Relaxed structures from a DFT study of these cases, among others:
- an antiparallel bilayer of H-WTe2 in AbA BaB stacking; sites lettered from the bottom, anions in capitals
- an antiparallel bilayer of H-WTe2 in AbA CbC stacking; sites lettered from the bottom, anions in capitals
- an antiparallel bilayer of H-WTe2 midway between AbA BaB and AbA CbC stacking; sites lettered from the bottom, anions in capitals
- an antiparallel bilayer of H-WTe2 in AbA AcA stacking; sites lettered from the bottom, anions in capitals
- an antiparallel bilayer of H-WTe2 sliding from AbA BaB to AbA CbC stacking; sites lettered from the bottom, anions in capitals
- an antiparallel bilayer of H-WTe2 with its upper layer shifted 1/6 of the cell's long diagonal from AbA AcA stacking; sites lettered from the bottom, anions in capitals
- an antiparallel bilayer of H-WTe2 with its upper layer shifted 5/12 of the cell's long diagonal from AbA AcA stacking; sites lettered from the bottom, anions in capitals
- an antiparallel bilayer of H-WTe2 with its upper layer shifted 7/12 of the cell's long diagonal from AbA AcA stacking; sites lettered from the bottom, anions in capitals

They can include metastable forms, forms that only their symmetry keeps from distorting, and reference structures, such as a clean host or a free molecule. Many lattices were held, and may come from another functional.

A free-standing sheet (4 Te and 2 W atoms), relaxed in r2SCAN+rVV10:
6
Lattice="3.0664 -1.7704 0 3.0664 1.7704 0 0 0 25" pbc="T T F"
Te 0 0 6.782
W 2.044 0 8.581
Te 0 0 10.383
Te 0 0 14.617
W 4.088 0 16.419
Te 0 0 18.218

A free-standing sheet (4 Te and 2 W atoms), relaxed in r2SCAN+rVV10 with the layers' lateral shift held:
6
Lattice="3.0664 -1.7704 0 3.0664 1.7704 0 0 0 25" pbc="T T F"
Te 0.004 0 6.923
W 2.044 0 8.723
Te 6.129 0 10.524
Te 1.026 0 14.476
W 5.111 0 16.277
Te 1.018 0 18.077

A free-standing sheet (4 Te and 2 W atoms), relaxed in r2SCAN+rVV10:
6
Lattice="3.0664 -1.7704 0 3.0664 1.7704 0 0 0 25" pbc="T T F"
Te 0 0 7.13
W 2.044 0 8.929
Te 0 0 10.731
Te 2.044 0 14.269
W 0 0 16.071
Te 2.044 0 17.87

A free-standing sheet (4 Te and 2 W atoms), relaxed in r2SCAN+rVV10 with the layers' lateral shift held:
6
Lattice="3.0664 -1.7704 0 3.0664 1.7704 0 0 0 25" pbc="T T F"
Te 6.13 0 7.09
W 2.044 0 8.889
Te 0.003 0 10.691
Te 2.553 0 14.309
W 0.511 0 16.111
Te 2.558 0 17.91

A free-standing sheet (4 Te and 2 W atoms), relaxed in r2SCAN+rVV10 with the layers' lateral shift held:
6
Lattice="3.0664 -1.7704 0 3.0664 1.7704 0 0 0 25" pbc="T T F"
Te 6.131 0 7.026
W 2.045 0 8.826
Te 0.001 0 10.627
Te 3.065 0 14.373
W 1.022 0 16.174
Te 3.068 0 17.974

A free-standing sheet (4 Te and 2 W atoms), relaxed in r2SCAN+rVV10 with the layers' lateral shift held:
6
Lattice="3.0664 -1.7704 0 3.0664 1.7704 0 0 0 25" pbc="T T F"
Te 0 0 7.014
W 2.044 0 8.814
Te 0 0 10.614
Te 3.578 0 14.386
W 1.533 0 16.186
Te 3.577 0 17.986

A free-standing sheet (4 Te and 2 W atoms), relaxed in r2SCAN+rVV10:
6
Lattice="3.0664 -1.7704 0 3.0664 1.7704 0 0 0 25" pbc="T T F"
Te 0 0 7.025
W 2.044 0 8.825
Te 0 0 10.626
Te 4.088 0 14.374
W 2.044 0 16.175
Te 4.088 0 17.975

A free-standing sheet (4 Te and 2 W atoms), relaxed in r2SCAN+rVV10 with the layers' lateral shift held:
6
Lattice="3.0664 -1.7704 0 3.0664 1.7704 0 0 0 25" pbc="T T F"
Te 6.13 0 6.891
W 2.044 0 8.69
Te 0.003 0 10.492
Te 5.108 0 14.508
W 3.067 0 16.31
Te 5.113 0 18.109

A free-standing sheet (2 Te and 1 W atoms), relaxed in r2SCAN+rVV10:
3
Lattice="3.0664 -1.7704 0 3.0664 1.7704 0 0 0 25" pbc="T T F"
Te 0 0 10.7
W 2.044 0 12.5
Te 0 0 14.3

A free-standing sheet (4 Te and 2 W atoms), relaxed in rev-vdW-DF2:
6
Lattice="3.0577 -1.7654 0 3.0577 1.7654 0 0 0 25" pbc="T T F"
Te 0 0 6.788
W 2.038 0 8.607
Te 0 0 10.43
Te 0 0 14.57
W 4.077 0 16.393
Te 0 0 18.212

A free-standing sheet (4 Te and 2 W atoms), relaxed in rev-vdW-DF2 with the layers' lateral shift held:
6
Lattice="3.0577 -1.7654 0 3.0577 1.7654 0 0 0 25" pbc="T T F"
Te 0.004 0 6.927
W 2.038 0 8.747
Te 6.112 0 10.57
Te 1.023 0 14.43
W 5.096 0 16.253
Te 1.015 0 18.073

A free-standing sheet (4 Te and 2 W atoms), relaxed in rev-vdW-DF2:
6
Lattice="3.0577 -1.7654 0 3.0577 1.7654 0 0 0 25" pbc="T T F"
Te 0 0 7.154
W 2.038 0 8.974
Te 0 0 10.798
Te 2.038 0 14.202
W 0 0 16.026
Te 2.038 0 17.846

A free-standing sheet (4 Te and 2 W atoms), relaxed in rev-vdW-DF2 with the layers' lateral shift held:
6
Lattice="3.0577 -1.7654 0 3.0577 1.7654 0 0 0 25" pbc="T T F"
Te 6.112 0 7.104
W 2.039 0 8.923
Te 0.003 0 10.747
Te 2.545 0 14.253
W 0.509 0 16.077
Te 2.552 0 17.896

A free-standing sheet (4 Te and 2 W atoms), relaxed in rev-vdW-DF2 with the layers' lateral shift held:
6
Lattice="3.0577 -1.7654 0 3.0577 1.7654 0 0 0 25" pbc="T T F"
Te 6.114 0 7.039
W 2.039 0 8.859
Te 0.001 0 10.682
Te 3.056 0 14.318
W 1.019 0 16.141
Te 3.06 0 17.961

A free-standing sheet (4 Te and 2 W atoms), relaxed in rev-vdW-DF2 with the layers' lateral shift held:
6
Lattice="3.0577 -1.7654 0 3.0577 1.7654 0 0 0 25" pbc="T T F"
Te 0 0 7.023
W 2.039 0 8.843
Te 0 0 10.665
Te 3.568 0 14.335
W 1.529 0 16.157
Te 3.567 0 17.977

A free-standing sheet (4 Te and 2 W atoms), relaxed in rev-vdW-DF2:
6
Lattice="3.0577 -1.7654 0 3.0577 1.7654 0 0 0 25" pbc="T T F"
Te 0 0 7.038
W 2.038 0 8.858
Te 0 0 10.68
Te 4.077 0 14.32
W 2.038 0 16.142
Te 4.077 0 17.962

A free-standing sheet (4 Te and 2 W atoms), relaxed in rev-vdW-DF2 with the layers' lateral shift held:
6
Lattice="3.0577 -1.7654 0 3.0577 1.7654 0 0 0 25" pbc="T T F"
Te 6.113 0 6.9
W 2.038 0 8.72
Te 0.002 0 10.543
Te 5.094 0 14.457
W 3.058 0 16.28
Te 5.098 0 18.1

A free-standing sheet (4 Te and 2 W atoms), relaxed in optB86b-vdW:
6
Lattice="3.0544 -1.7635 0 3.0544 1.7635 0 0 0 25" pbc="T T F"
Te 0 0 6.785
W 2.036 0 8.606
Te 0 0 10.429
Te 0 0 14.571
W 4.073 0 16.394
Te 0 0 18.215

A free-standing sheet (4 Te and 2 W atoms), relaxed in optB86b-vdW with the layers' lateral shift held:
6
Lattice="3.0544 -1.7635 0 3.0544 1.7635 0 0 0 25" pbc="T T F"
Te 0.004 0 6.923
W 2.036 0 8.744
Te 6.105 0 10.567
Te 1.022 0 14.433
W 5.091 0 16.256
Te 1.014 0 18.077

A free-standing sheet (4 Te and 2 W atoms), relaxed in optB86b-vdW:
6
Lattice="3.0544 -1.7635 0 3.0544 1.7635 0 0 0 25" pbc="T T F"
Te 0 0 7.151
W 2.036 0 8.971
Te 0 0 10.796
Te 2.036 0 14.204
W 0 0 16.029
Te 2.036 0 17.849

A free-standing sheet (4 Te and 2 W atoms), relaxed in optB86b-vdW with the layers' lateral shift held:
6
Lattice="3.0544 -1.7635 0 3.0544 1.7635 0 0 0 25" pbc="T T F"
Te 6.105 0 7.1
W 2.037 0 8.92
Te 0.003 0 10.745
Te 2.542 0 14.255
W 0.509 0 16.08
Te 2.549 0 17.9

A free-standing sheet (4 Te and 2 W atoms), relaxed in optB86b-vdW with the layers' lateral shift held:
6
Lattice="3.0544 -1.7635 0 3.0544 1.7635 0 0 0 25" pbc="T T F"
Te 6.107 0 7.035
W 2.037 0 8.856
Te 0.001 0 10.68
Te 3.053 0 14.32
W 1.018 0 16.144
Te 3.056 0 17.965

A free-standing sheet (4 Te and 2 W atoms), relaxed in optB86b-vdW with the layers' lateral shift held:
6
Lattice="3.0544 -1.7635 0 3.0544 1.7635 0 0 0 25" pbc="T T F"
Te 0 0 7.018
W 2.037 0 8.839
Te 0 0 10.662
Te 3.564 0 14.338
W 1.527 0 16.161
Te 3.564 0 17.982

A free-standing sheet (4 Te and 2 W atoms), relaxed in optB86b-vdW:
6
Lattice="3.0544 -1.7635 0 3.0544 1.7635 0 0 0 25" pbc="T T F"
Te 0 0 7.034
W 2.036 0 8.855
Te 0 0 10.678
Te 4.073 0 14.322
W 2.036 0 16.145
Te 4.073 0 17.966

A free-standing sheet (4 Te and 2 W atoms), relaxed in optB86b-vdW with the layers' lateral shift held:
6
Lattice="3.0544 -1.7635 0 3.0544 1.7635 0 0 0 25" pbc="T T F"
Te 6.107 0 6.897
W 2.036 0 8.718
Te 0.002 0 10.541
Te 5.088 0 14.459
W 3.055 0 16.282
Te 5.093 0 18.103

A free-standing sheet (4 Te and 2 W atoms), relaxed in LDA:
6
Lattice="3.0091 -1.7373 0 3.0091 1.7373 0 0 0 25" pbc="T T F"
Te 0 0 6.809
W 2.006 0 8.615
Te 0 0 10.424
Te 0 0 14.576
W 4.012 0 16.385
Te 0 0 18.191

A free-standing sheet (4 Te and 2 W atoms), relaxed in LDA with the layers' lateral shift held:
6
Lattice="3.0091 -1.7373 0 3.0091 1.7373 0 0 0 25" pbc="T T F"
Te 0.003 0 6.97
W 2.006 0 8.776
Te 6.015 0 10.586
Te 1.006 0 14.414
W 5.015 0 16.224
Te 1 0 18.03

A free-standing sheet (4 Te and 2 W atoms), relaxed in LDA:
6
Lattice="3.0091 -1.7373 0 3.0091 1.7373 0 0 0 25" pbc="T T F"
Te 0 0 7.239
W 2.006 0 9.045
Te 0 0 10.856
Te 2.006 0 14.144
W 0 0 15.955
Te 2.006 0 17.761

A free-standing sheet (4 Te and 2 W atoms), relaxed in LDA with the layers' lateral shift held:
6
Lattice="3.0091 -1.7373 0 3.0091 1.7373 0 0 0 25" pbc="T T F"
Te 6.014 0 7.184
W 2.007 0 8.99
Te 0.003 0 10.801
Te 2.504 0 14.199
W 0.501 0 16.01
Te 2.511 0 17.816

A free-standing sheet (4 Te and 2 W atoms), relaxed in LDA with the layers' lateral shift held:
6
Lattice="3.0091 -1.7373 0 3.0091 1.7373 0 0 0 25" pbc="T T F"
Te 6.016 0 7.099
W 2.006 0 8.905
Te 0.002 0 10.715
Te 3.007 0 14.285
W 1.003 0 16.095
Te 3.011 0 17.901

A free-standing sheet (4 Te and 2 W atoms), relaxed in LDA with the layers' lateral shift held:
6
Lattice="3.0091 -1.7373 0 3.0091 1.7373 0 0 0 25" pbc="T T F"
Te 0 0 7.07
W 2.006 0 8.877
Te 0 0 10.685
Te 3.51 0 14.315
W 1.504 0 16.123
Te 3.511 0 17.93

A free-standing sheet (4 Te and 2 W atoms), relaxed in LDA:
6
Lattice="3.0091 -1.7373 0 3.0091 1.7373 0 0 0 25" pbc="T T F"
Te 0 0 7.083
W 2.006 0 8.89
Te 0 0 10.698
Te 4.012 0 14.302
W 2.006 0 16.11
Te 4.012 0 17.917

A free-standing sheet (4 Te and 2 W atoms), relaxed in LDA with the layers' lateral shift held:
6
Lattice="3.0091 -1.7373 0 3.0091 1.7373 0 0 0 25" pbc="T T F"
Te 6.017 0 6.928
W 2.006 0 8.734
Te 0.001 0 10.543
Te 5.014 0 14.457
W 3.009 0 16.266
Te 5.016 0 18.072

A free-standing sheet (2 Te and 1 W atoms), relaxed in LDA:
3
Lattice="3.0091 -1.7373 0 3.0091 1.7373 0 0 0 25" pbc="T T F"
Te 0 0 10.693
W 2.006 0 12.5
Te 0 0 14.307

A free-standing sheet (4 Te and 2 W atoms), relaxed in r2SCAN+rVV10 with the layers' lateral shift held:
6
Lattice="3.0664 -1.7704 0 3.0664 1.7704 0 0 0 25" pbc="T T F"
Te 3.065 1.767 6.973
W 2.044 0 8.773
Te 3.067 -1.767 10.574
Te 3.066 0.439 14.426
W 1.022 0.443 16.227
Te 3.067 0.446 18.027
